Within RPBE on r²SCAN geometries, Y on Rh's site in RhSi (Pnma) (remark: not checked against measurements; may not be converged with the cell's size) is found to have a heat of solution of yttrium (references: bulk Y and bulk Rh) of 2.50 eV. Within r²SCAN+rVV10, the band of the rock of CH3 bonded to Si (the highest in wavenumber of 3 such; 3 modes per cell) at the reacting site before the step O-SiMe3* + MgCp2 → O-Mg(C5H5)* + Si(C5H5)Me3 (earlier: SiMe3(NMe2) binds at O-H and loses NMe2 as HNMe2) on α-cristobalite SiO2(101) with 4.9 single silanols per nm² (1.6 nm² cell) (remark: such values missed their lab check in r2SCAN+rVV10) is found to have a lowest harmonic normal-mode frequency within the band of 852 cm⁻¹, a highest harmonic normal-mode frequency within the band of 876 cm⁻¹, a harmonic frequency ω seen with the IR field perpendicular to the surface plane of 875 cm⁻¹ and a harmonic vibrational frequency (E ∥ surface) of 855 cm⁻¹. An O atom (bonded to 2 Ga and 1 Zn; to 2 Ga and 2 Zn without the defect; 3.75 Å from the defect) at an O vacancy (charge +2; the missing O was bonded to 1 Ga and 3 Zn; nearest metals Zn at 2.2 Å, Ga at 2.3 Å, Zn at 2.5 Å, Zn at 2.6 Å and Ga at 3.1 Å) in amorphous indium gallium zinc oxide with an atomic ratio of In:Ga:Zn = 1:3:6 was studied in LAK on r²SCAN geometries (remark: such values missed their lab check; a learned potential made the glass; includes a lasting rearrangement of the glass), where its C_Q(¹⁷O) equals 3.82 MHz. Within DFT (PBEsol), Sc:HfO2 in the antipolar Pbca phase, 6.25 cation% Sc, with compensating V_O on 1.56% of O sites (clamped to the polar phase's (111) plane at -3% biaxial strain, in its own lowest orientation, one quasi-random Hf30Sc2O63 cell) (remark: not checked against measurements) is found to have a ΔE relative to the polar Pca2_1 film of -26.2 meV per formula unit. Within ωB97X-D3(BJ), the gas-phase proton-transfer reaction Si(CH3)2(OCH3)2 + CH3OH → Si(CH3)(OCH3)3 + CH4 is found to have an entropy of the singlet transition state relative to the separated reactants at 298 K and 1 bar of -184.2 J/(mol K) and a zero-point vibrational energy contribution to the enthalpy of activation from separated reactants along the singlet path of -1.8 kJ mol⁻¹. HF attack on a TaO(OH)2-OTaO(OH)2 cluster representing Ta2O5 with Ta–O bond rupture in aqueous medium (6 further explicit waters, etchant at 1 mol/L, a path on which the metal first binds the new group) was studied in LC-ωPBE-D3(BJ)/SMD//B3LYP-D4 (remark: this method missed its lab check; the metal has fewer neighbors than in many solids, so may react far more easily than its film; the metal may hold too few waters; ωB97M-V's barriers on metals are below measured ones; forms with a further bridge, which can be much lower, were left out), where its activation free energy at 25 °C (largest rise from the reactants or any earlier minimum) equals 63.3 kJ mol⁻¹ and its log10 of the Eyring rate constant per bond (s⁻¹) at 25 °C and 1 M etchant equals 1.7. Within TASK, the C_Si–F complex near the interface between SiO2 and the polar faces of 4H-SiC (0.8 Å into the 4H-SiC from interface 1, the Si face, (0001), of 4H-SiC against SiO2) (remark: one site in one model; the same calculation in HSE06 missed its lab check) is found to have a (+1/0) charge transition level above the VBM of 4H-SiC of 0.89 eV. Within HSE06 hybrid DFT, a nearest-neighbor C_{O}–La_{Zr} pair in HZO (Pc) (polar orthorhombic phase, Hf and Zr in alternate (001) planes, charge 0, spin 1/2, on the O site with 1 Hf and 2 Zr at a mean 2.11 Å, about C1 symmetry, nucleus: Zr with 7 O at 2.00 to 2.45 Å and 1 C at 2.18 Å, 2.18 Å from the atom with the most spin) (remark: the isotropic part is numerically unsure by about 3 MHz; the isotropic part lacks core polarization) is found to have a zirconium-91 principal hyperfine coupling (smallest in magnitude) of -3.40 MHz, a ⁹¹Zr principal hyperfine coupling constant of intermediate magnitude of -5.42 MHz and a largest-magnitude principal value of the ⁹¹Zr hyperfine tensor of -17.0 MHz. Within DFT-LDA, wurtzite Zn0.67Mg0.33O with Ga on 4.17% of the cation sites and compensating vacancies on 2.08% of the cation sites (stress-free, one quasi-random Zn29Mg16Ga2O48 cell) (remark: not checked against measurements) is found to have a piezoelectrically stiffened longitudinal sound velocity along the c axis of 6.67 km s⁻¹. Within ωB97X-D3(BJ), the pre-reaction complex of the gas-phase protolysis Ta(CH3O)2Cl3 + CH3OH → Ta(CH3O)3Cl2 + HCl (singlet) is found to have a Ta–Cl distance (bond broken in the reaction) of 2.41 angstrom, a Mayer bond order of the reaction's scissile Ta–Cl bond of 0.90, a H–O distance (bond broken in the reaction) of 0.97 angstrom, a Mayer bond order of the reaction's scissile H–O bond of 0.92, a r_Ta–O (bond formed during the reaction) of 2.29 angstrom and a tantalum-oxygen bond order from Mayer analysis for the bond that the reaction forms of 0.36. NH2O⁻ attack on GeH3-H in water leading to Ge–H cleavage (3 further explicit waters, etchant at 1 mol/L, direct path with no adduct) was studied in r²SCAN-D4/SMD//B3LYP-D4 (remark: this method missed its lab check; the change with temperature is unreliable; a lower path may exist; ωB97M-V's barriers for Ge and SiGe are far above those from measured etch rates), where its log10 of the Eyring rate constant per bond (s⁻¹) at 80 °C and 1 M etchant equals -6.3. An In atom (neighbours O at 2.11, 2.14, 2.20, 2.21 and 2.39 Å; H at 1.85 Å; nearest metal Ga at 3.23 Å; 1.85 Å from the defect) at an O vacancy holding two H (charge 0; as two H on metals; the missing O was bonded to 3 In and 1 Ga; nearest metals Ga at 2.1 Å, In at 2.2 Å, In at 2.2 Å, In at 2.3 Å and In at 3.6 Å) in a-In-Ga-O (cation ratio In:Ga = 3:1) was studied in r2SCAN meta-GGA (remark: not checked against measurements; a learned potential made the glass; with the core hole its sign may differ), where its In 1s binding energy shift in the initial-state approximation, relative to the In mean in the pristine film equals -0.18 eV and its In 1s BE shift (initial state only, same atom, defective minus pristine) equals 0.07 eV. An O atom (bonded to 1 In, 1 Ga and 2 Zn at 1.87 to 2.17 Å) in amorphous indium gallium zinc oxide with an atomic ratio of In:Ga:Zn = 1:1:2 (defect-free, quenched sample 8) was studied in r²SCAN with semicore states (remark: such values missed their lab check; a learned potential made the glass), where its C_Q(¹⁷O) equals 1.89 MHz. the reaction Ti(N(CH3)2)2Cl* → Ti(N(CH3)2)Cl* + N(CH3)2* on Si/Ti-terminated C54-TiSi2(131) (axes a < b < c) was studied in r²SCAN+rVV10//rev-vdW-DF2 (remark: this method puts whole depositions too far uphill), where its reaction energy with each species adsorbed separately equals 0.19 eV. Within DD-PBE0 on HSE06 geometries, La on Hf's site next to interstitial Li in monoclinic HfO2 (P21/c) (charge +1, spin 1/2, about C1 symmetry, nucleus: Hf with 7 O at 2.01 to 2.21 Å, 2.21 Å from the atom with the most spin) is found to have a net spin within the atom's Voronoi cell of -0.005 electrons. Within r²SCAN+rVV10, a surface Co atom (bonded to 9 Co, and to C of the adsorbate; 0.1 Å above the adsorbate-free surface's top heavy atom; one of 3 alike) beside reacted AlHMe2 (split into CH3Al (on Co), H (on Co) and CH3 (on Co)) on bare Co(0001) (coverage 1.19 per nm²) (remark: other products may be lower) is found to have a shortest Co–Co bond length of 2.42 angstrom, a largest bonded Co–Co distance of 2.49 angstrom and a Co(surface)-C(adsorbate) bond distance of 2.16 angstrom. Within binary-encounter-Bethe (BEB) theory on G0W0 levels//ωB97X-D3(BJ), gaseous BMe2(OH2) (name: aquadimethylboron) (remark: not checked against measurements) is found to have an electron-impact TICS at 8 eV of 0.461 Å², an electron-impact TICS at 10 eV of 0.893 Å², an electron-impact TICS at 12 eV of 1.33 Å², an electron-impact TICS at 15 eV of 2.55 Å², an electron-impact TICS at 20 eV of 5.13 Å² and an electron-impact TICS at 30 eV of 8.80 Å². Within HSE06 hybrid DFT, a nearest-neighbor Si_{N}–Ti_{Si} pair in β-silicon nitride (charge +2, spin 3/2, on the N site with 3 Si at a mean 1.74 Å, about Cs symmetry, nucleus: Si with 3 N at 1.73 to 1.76 Å, 2.56 Å from the atom with the most spin, mean of 2 alike) (remark: the ground state is unsure) is found to have a net spin within the atom's Voronoi cell of 0.171 electrons, a s-orbital spin population in the atom's PAW sphere of 0.020 electrons, a p-orbital spin population in the atom's PAW sphere of 0.045 electrons and a N_d↑ − N_d↓ in the atom's PAW sphere of 0.013 electrons. Within ωB97M-V/SMD//B3LYP-D4 with no outer waters and a literature proton hydration energy, the ionization equilibrium [Y(C3H2O4)(H2O)5]⁺ ⇌ H⁺ + [Y(C3H2O4)(OH)(H2O)4] in aqueous media (ligand, in any protonation state: malonate) (remark: this method missed its lab check; the method's mean absolute error on like measurements is 4.1 log units) is found to have a dissociation constant (pKa, 25 °C) of 8.5 and a standard Gibbs energy of reaction (Δ_rG°) at 25 °C of 48.4 kJ mol⁻¹. Li-Ti co-doped h-BN-like AlN (8.33% Li, 16.7% Ti of cation sites), constrained to be planar (stress-free, one quasi-random Al36Ti8Li4N48 cell) was studied in r²SCAN+rVV10, where its volume per cation site equals 19.97 Å3 and its c/a ratio equals 1.237. A neutral Ge atom on C's site in clean diamond(001)-(2×1) surface (1.01 nm² cell) was studied in RPBE//r²SCAN+rVV10 (remark: r2SCAN+rVV10 missed its lab check; its electronic state is in doubt), where its layer-9-to-layer-2 segregation energy, negative values favour segregation equals -3.22 eV, its E(layer 3, between dimer rows) − E(layer 9) equals -2.47 eV, its segregation energy from the ninth to the fourth atomic layer (between the dimer rows), negative if favourable equals -1.84 eV, its segregation energy from the ninth to the fourth atomic layer (under a dimer row), negative if favourable equals 1.53 eV and its layer-9-to-layer-6 segregation energy, negative values favour segregation equals -0.09 eV. A nearest-neighbor B_{Si}–Mg_{Si} pair in 4H-silicon carbide (P63mc) (on the quasi-cubic site of Si and the quasi-cubic site of Si, net spin 2 μB at charge -1 and 1 μB at charge -2) was studied in HSE06 hybrid DFT (remark: the spin is unsure; such energies were too low in their lab check), where its vertical photoluminescence energy for electron capture at charge -1 equals 1.72 eV, its Franck-Condon photoionization energy for electron release from charge -2 equals 2.40 eV, its E_em for hole capture at q = -2 (vertical, if radiative) equals 0.74 eV and its vertical photoionization energy for hole emission from charge state -1 equals 1.42 eV. Within ωB97X-D3(BJ), gaseous Ni(CH3O)(dmap) (dmap: 1-dimethylamino-2-propoxide) is found to have an electric dipole moment of 3.08 D. Within ωB97M-V//ωB97X-D3(BJ), gaseous Co(tBu-dad)2 (name: bis(1,4-di-tert-butyl-1,4-diazabutadiene)cobalt) (remark: spin-contaminated) is found to have a N 2p character of the excess-electron orbital in the relaxed anion of 55 %, a C 2p character of the excess-electron orbital in the relaxed anion of 37 % and an rms radius of the anion orbital holding the extra electron after geometry relaxation of 2.0 angstrom. A nearest-neighbor Cl_{O}–N_{O} pair in α-aluminum oxide (charge +1, spin 1/2, about C1 symmetry, nucleus: Al with 5 O at 1.87 to 1.99 Å and 1 N at 1.93 Å, 1.93 Å from the atom with the most spin) was studied in HSE06 hybrid DFT (remark: the isotropic part lacks core polarization), where its isotropic hyperfine parameter a for ²⁷Al equals -18.9 MHz and its b(²⁷Al) = (A_∥ − A_iso)/2 equals 1.28 MHz. Within transition-state theory on rev-vdW-DF2//r²SCAN+rVV10, the etch step (*Ge)GeH2F + HF(g) → *GeH + GeH2F2(g) (HF breaking the last Ge-Ge back bond) on hydrogen-terminated germanium (111) with one Ge-H bond per top-layer atom (1.25 nm² cell) (remark: r2SCAN+rVV10 missed its lab check on barriers) is found to have a log10 of the reaction rate per free site in s⁻¹ from the gas phase at 1 Torr and 25 °C of -17.4, a log10 of the reaction rate per free site in s⁻¹ from the gas phase at 1 Torr and 250 °C of -8.8, a log10 of the reaction rate per free site in s⁻¹ from the gas phase at 1 Torr and 600 °C of -4.1, a log₁₀ of the surface reaction rate constant k (s⁻¹) from the adsorbed state at 25 °C of -13.7, a log₁₀ of the surface reaction rate constant k (s⁻¹) from the adsorbed state at 250 °C of -2.7 and a log₁₀ of the surface reaction rate constant k (s⁻¹) from the adsorbed state at 600 °C of 3.2. A free-standing wire, 0.59 nm across and running along [111], of trimolybdenum silicide (Pm-3n) (16 atoms per repeat, as Mo12Si4, 300 K, current along the wire) was studied in r2SCAN meta-GGA (remark: not checked against measurements; magnetic here, unlike the bulk, perhaps spuriously; functionals differ widely on its moments; gapped, so only thermal carriers conduct and the value is very unsure), where its ballistic Landauer conductance equals 0.0149 G₀, its area-normalized ballistic conductance equals 0.0042 ×10¹⁵ S/m², its ballistic conductance per unit area relative to bulk equals 0.0054 and its relative conductivity σ/σ_bulk (constant-τ approximation, same τ for both) equals 0.0007. An ordered monolayer of the carboxylic acid C9H18O2 (R-COOH → RCOO* + H*, R = octyl, H* on a surface anion) on bare tetragonal SrTiO3(001), TiO2-ended (3.3 molecules per nm², 1 per cell) was studied in r²SCAN+rVV10 on rev-vdW-DF2 geometries (remark: not checked against measurements), where its per-molecule reaction energy ΔE_r (from the uncoated surface and gaseous reactant, ΔE_r < 0 favorable) equals -2.99 eV. Within optB88-vdW on rev-vdW-DF2 geometries, an ordered monolayer of the carboxylic acid C8H8O2 (R-COOH → RCOO* + H*, R = benzyl, H* on a surface anion) on adsorbate-free AlN(10-10) (remark: not checked against measurements; a small difference, which magnifies errors) is found to have a reaction energy per additional molecule as coverage goes from 2.59 to 3.24 nm⁻² (negative if favourable) of -5.3 eV and a reaction energy per additional molecule as coverage goes from 3.24 to 4.32 nm⁻² (negative if favourable) of -2.8 eV. The Br_{O} defect in anatase titania was studied in HSE06 hybrid DFT, where its shortest Br–O separation, defect charge +5 equals 1.95 angstrom and its displacement of Br from the lattice site in charge state +5 equals 2.72 angstrom. An O atom (neighbours Ga at 1.92 Å (which has 4 O), Ga at 1.99 Å (5 O), In at 2.29 Å (5 O), In at 2.49 Å (5 O); 2.53 Å from the defect) at an O vacancy (charge +2; the missing O was bonded to 2 In and 2 Ga; nearest metals Ga at 2.1 Å, In at 2.3 Å, Ga at 2.4 Å, In at 2.7 Å and Ga at 3.3 Å) in amorphous indium gallium zinc oxide with an atomic ratio of In:Ga:Zn = 2:3:1 was studied in LAK with a full core hole on r²SCAN geometries (remark: such values missed their lab check; a learned potential made the glass), where its O K-edge absorption onset shift relative to the same atom without the defect equals 0.19 eV and its defect-induced shift of the same atom's O K-edge absorption centroid equals -0.24 eV. Within r2SCAN meta-GGA, an O atom (bonded to 1 In and 2 Ga; 2.49 Å from the defect) at an O vacancy with one H 3.9 Å away (charge -1; as H on metal; the missing O was bonded to 1 In, 2 Ga and 1 Zn; the metals nearest to the vacant site are Ga at 1.8 Å, In at 2.0 Å, In at 2.2 Å, Zn at 2.5 Å and In at 3.2 Å) in amorphous indium gallium zinc oxide with an atomic ratio of In:Ga:Zn = 1:2:1 (remark: such values missed their lab check; a learned potential made the glass; the structure isn't a minimum in HSE06; metals trap two of the electrons, and in HSE06 such forms are almost never as stable as charge +1) is found to have a C_Q(¹⁷O) of 5.15 MHz and an electric field gradient asymmetry parameter of 0.54.